First-principles data

formula & space group & functional & remark & result \\
\hline
AgPt & No. 129 & PET-OMAD-S (machine-learned potential) & without LO-TO splitting & highest zone-center phonon frequency 183 cm⁻¹ \\
Pd5Ag2Cu & No. 139 & DFT-PBEsol & - & calculated band gap 0.00 eV \\